First-principles data

At the r2SCAN meta-GGA level, In$_3$HfSc$_2$(101) (P4/mmm) (9.2-Å-thick slab) shows an electronic density of states near the Fermi level (within about 0.2 eV) of 0.868 states/eV per atom.

At the N12 level, Ga$_5$FeRu$_4$ (P4/mmm) shows an electronic density of states near the Fermi level (within about 0.2 eV) of 0.922 states/eV per atom, a spin polarisation near the Fermi level of -18.88 % and a highest spin magnetic moment among all atomic sites of 0.999 μB.

At the GGA-PBEsol level, a slab model of the (100) surface of AlPt$_2$MgCa (roughly 10 angstroms thick) (remark: doubtful) shows an electronic density of states near the Fermi level (within about 0.2 eV) of 0.400 states/eV per atom.

At the HISS level, a (001) film of Pt3AgCu8 (about 13 Å thick ({111} on the underlying cubic axes)) (remark: doubtful) shows an electronic density of states near the Fermi level (within about 0.2 eV) of 0.217 states/eV per atom.

At the r2SCAN+D3(BJ)-ATM level, Zr$_2$Hf(10$\bar{1}$0) (P6/mmm) (8.6-Å-thick slab) shows an electronic density of states near the Fermi level (within about 0.2 eV) of 1.170 states/eV per atom.

According to r2SCAN meta-GGA, PuTe$_2$ (P4/nmm) has an electronic density of states near the Fermi level (within about 0.2 eV) of 0.842 states/eV per atom, a spin polarisation near the Fermi level of 84.28 % and a highest spin magnetic moment among all atomic sites of 5.152 μB.

At the vdW-DF-cx level, AgW$_6$ (R$\bar{3}$) shows an electronic density of states near the Fermi level (within about 0.2 eV) of 0.579 states/eV per atom.

At the r2SCAN+D3(BJ)-ATM level, Cu$_2$YLaSi$_2$(11$\bar{2}$0) (P$\bar{3}$m1) (8.3-Å-thick slab) (remark: doubtful: the cells may differ in a second way, such as a distortion that only some of them made, so their differences needn't come from the stated change) shows an electronic density of states near the Fermi level (within about 0.2 eV) of 0.335 states/eV per atom.